Simulation summary

- La6RuSn2(10-10) surface [P-62m], 14.5 Å thick film: DFT (PBEsol) surface energy σ 1.0 J/m^2
- Co3NiCu3 [Imm2]: r2SCAN meta-GGA net magnetization 0.9 μ_B/atom
- ZnSeF [C2]: HSE06 hybrid DFT minimum nearest-neighbour distance 1.928 Å
- CrIr(1 0 0) surface [Pmma], 12.5 Å thick film: rMS-RPBEl D(E) averaged from about 0.2 eV below to about 0.2 eV above EF 0.843 states/eV per atom